RPBE//rev-vdW-DF2 run on the reaction CH3CH(CH3)OH* → CH3CH(CH2)OH* + H* on Mo(110) precovered with 1.7 PhEt per nm², 1.75 nm² cell, PhEt: ethylbenzene (remark: the search may have missed a lower arrangement of the layer; any barrier to entering the layer is left out) finished: ETS relative to the gas-phase reactant = 1.14 eV
RPBE//rev-vdW-DF2 run on the reaction Ru(acac)3* → Ru(CH3C(O)CHC(CH2)O)(acac)2* + H* on Ru(10-15) precovered with 5.9 NH per nm², 1.69 nm² cell, acac: acetylacetonate (remark: the layer rearranges into a higher form than its reference, and a lower one may exist; the search may have missed a lower arrangement of the layer) finished: ETS relative to the gas-phase reactant = 3.11 eV, change in transition-state energy from the clean surface, with both energies relative to the gas = 3.82 eV
r2SCAN+rVV10//rev-vdW-DF2 run on the reaction SiH2Cl2* → SiH2Cl* + Cl* on Si-terminated C54-TiSi2(111) precovered with 3.7 N(CH3)2 per nm², 1.36 nm² cell (remark: the same calculation in rev-vdW-DF2 missed its lab check on clean surfaces' barriers; the layer rearranges into a higher form than its reference, and a lower one may exist; any barrier to entering the layer is left out) finished: ETS relative to the gas-phase reactant = 0.75 eV
RPBE//rev-vdW-DF2 run on reaction Ir(Me-amd)(CO)2* → Ir(Me-amd)(CO)* + CO* on Ir(111) precovered with 7.4 Si per nm², 1.61 nm² cell, Me-amd: N,N'-dimethylacetamidinate (remark: the barrier may be far too high, as the path may not begin at the reactant's lowest pose) finished: ETS relative to the gas-phase reactant = 0.26 eV
r2SCAN+rVV10//rev-vdW-DF2 run on reaction chd* → cyclo[CH2CHCHCHCHCH]* + H* on Rh(111) precovered with 2.5 Me-amd per nm², 1.57 nm² cell, Me-amd: N,N'-dimethylacetamidinate, chd: 1,3-cyclohexadiene (remark: the same calculation in rev-vdW-DF2 missed its lab check on clean surfaces' barriers; any barrier to entering the layer is left out; the slab's lower magnetic state isn't used) finished: ETS relative to the gas-phase reactant = -1.96 eV